amorphous InGaZnO4 (cooled at 3 K/ps), Zn atom (bonded to 4 O; 3.09 Å from the defect) at an O vacancy (charge +2; the missing O was bonded to 1 In and 2 Ga; nearest metals Ga at 2.4 Å, Zn at 2.7 Å, Ga at 2.7 Å, In at 2.8 Å and Zn at 2.8 Å) by DFT-r2SCAN (remark: not checked against measurements; a learned potential made the glass; without the cell's charged background, about 0.2 eV higher per unit of positive charge; with the core hole its sign may differ) -> initial-state contribution to the Zn 1s binding energy shift from the average over Zn atoms in the defect-free film 0.27 eV, ΔE$_B$(Zn 1s, initial state) with respect to the same site in the defect-free cell 0.04 eV